Crystal	Space group	System	Method	Result
Hg4TeSe2S	I-42m	-	r2SCAN+rVV10	density 7.90 g cm⁻³; E_hull (compound itself excluded from the hull) 30 meV/atom; atomization energy per atom 1.94 eV/atom; total density of states (TDOS) at EF 0.01 per eV per atom
(041)-oriented PdAuPb surface	Cmcm	-	r²SCAN	surface energy per unit area 0.72 J/m²
Ta2NbTeI7	Cm	-	HSE06+D3	computed VBM–CBM gap 1.15 eV
Zr2Se2S	P21/m	-	r2SCAN+D4	density 5.39 g cm⁻³; total density of states (TDOS) at EF 0.126 per eV per atom
Y3MgCu4	R-3m	slab: large	r²SCAN	adsorption energy E_ads of F at the r2SCAN level -3.092 eV
(011)-oriented CaInI3 surface	Cmcm	-	r2SCAN+rVV10	surface energy per unit area 0.22 J/m²
Ag2AuSbS4	I-42m	-	HSE06	magnetic moment per atom 0.00 μ_B/atom
Ag2HgSiTe3Se	Cm	-	HSE06 with spin-orbit coupling where it matters, at 300 K	hole density-of-states effective mass (HSE06) 0.35 mₑ
Ti3Os2	P4/mmm	-	r²SCAN	magnetic moment per atom 0.04 μ_B/atom
Dy2Ho2Ir3	I213	-	r²SCAN	mean atomic volume 21.9 Å3/atom
Ti3GeO8	Cmmm	-	r²SCAN	magnetic moment per atom 0.00 μ_B/atom
Pb18TiGeO22	I4	-	HSE06+D3	computed energy gap including spin-orbit interaction 2.46 eV; density 9.41 g cm⁻³; E_hull (compound itself excluded from the hull) 59 meV/atom
Ti2VMo2	R-3m	-	PBEsol	elastic shear modulus 52 GPa; modulus of elasticity 142 GPa
ZrTi2Co3	P-3m1	-	r²SCAN	largest atomic magnetic moment 1.45 μB; Js 0.37 T; abs(P(EF)) 59 %; E(lowest non-FM order) − E(FM) 23 meV per magnetic atom
Tl4Mg3F10	I4/mmm	-	r²SCAN	E_form -2.93 eV/atom
ZnBeGe2N4	I-4	neutral nitrogen vacancy defect, nitrogen chemical potential at its upper limit	r²SCAN	formation energy E_f 2.97 eV
MoSBr	F-43m	-	r2SCAN+rVV10	E_form -0.93 eV/atom
(211)-oriented murdochite-type Mg6MnO8 surface	-	-	r2SCAN+U+rVV10	surface energy per unit area 2.52 J/m²
Ti2SiC	P63/mmc	dilute Ta solute	r²SCAN	solution enthalpy ΔH_sol of tantalum -1.16 eV; heat of solution of tantalum at its solubility limit 0.13 eV; ΔV_rel(Ta) 1.5 Å³
InGeS3	P-31m	-	DD-r2SCANH with spin-orbit coupling	computed VBM–CBM gap 2.27 eV
Lu17Al6TaO36	P1	-	r²SCAN	E_form -3.62 eV/atom
Ag2HgSiSeS3	Cm	V on Si's site	the study of a defect (r2SCAN, against HSE06's band edges)	defect formation energy at mid-gap under the most favorable growth conditions 0.51 eV; defect formation energy at mid-gap on the lowest-energy site under the most favorable growth conditions 0.51 eV
ordered In0.5Ga0.5Se	P3m1	-	an optimally tuned hybrid (PBE-based, with a spin-orbit correction)	excess of the minimum direct energy gap over Eg as predicted by the optimally tuned hybrid 0.79 eV
(20-1)-oriented RbAg2CuTe2 surface	C2/m	-	r2SCAN+rVV10	surface energy per unit area 0.44 J/m²